DFT-PBEsol run on YBa2S3, (10-10) film, thickness: approx. 14 Å, indexing: ordered cell finished: unit-cell parameter a = 4.170 Å, cell length b = 10.71 Å, average nearest-neighbor distance = 2.873 Å, thickness between the outermost atoms = 13.28 Å
HISS run on strontium peroxide (SrO2) [Immm, orthorhombic], (0 1 0) facet, slab thickness = 10.9 Å finished: E_vac − E_VBM = 5.35 eV